DFT results

Task: estimate the r2SCAN-D4//ωB97X-D3(BJ) result for the gas-phase dissociative ionization e⁻ + Sn(nBu)Cl3 → Sn(nBu)Cl2 + Cl⁺ + 2 e⁻ (remark: not checked against measurements).
Answer: thermochemical threshold energy at 0 K 16.74 eV

Q: What does DFT (r2SCAN) give for an In atom (bonded to 6 O; 3.49 Å from the defect) at interstitial H (charge -1; as H on metal; nearest metals In at 1.9 Å, In at 2.1 Å, Ga at 2.2 Å, Zn at 3.0 Å and Zn at 3.1 Å) in amorphous oxide with a metal composition of In:Ga:Zn = 5:1:3 (remark: such values missed their lab check, which had only other elements; a learned potential made the glass; usually not the lowest form at this charge)?
A: The quadrupole coupling C_Q of ¹¹⁵In is -126 MHz and the field-gradient asymmetry η is 0.85.